First-principles data

ordered Hg0.75Zn0.25Se [I-42m] | SevenNet-0 (machine-learned potential) | arithmetic mean of the Voigt and Reuss shear moduli 11.90 GPa | Hill-averaged Young's modulus 32.76 GPa | C11 54.01 GPa | C12 40.14 GPa | C13 39.57 GPa | C33 52.46 GPa
K2MgSnS4 [I-42m] | MACE-MPA-0 (machine-learned potential) (remark: without LO-TO splitting) | highest Γ-point phonon frequency 342 cm^-1